Computed values

SevenNet-l3i5+D3(BJ) (machine-learned potential) predicts that InGa2Al3N6 (indium gallium aluminum nitride) (space group P31m) has a formation energy referenced to the P3m1 phases of GaAlN2 and InAlN2 of -5.635 meV/atom.